Computed values

* orthorhombic Mo1 Nb1 Si1 in Pnma, no. 62, (001) surface plane, t_film = 8.0 Å: HSE06 work function φ 4.54 eV